DFT results

Compound; Symmetry; System; Functional; Nearest-neighbor distance averaged over all atoms [Å]; Si-site bond distance averaged over the first neighbor shell [Å]
Ni₄CoY₂Si₃; P-4m2; in the unit cell of Y₂CoNi₄Ge₃; DFT-PBEsol; 2.473; 2.336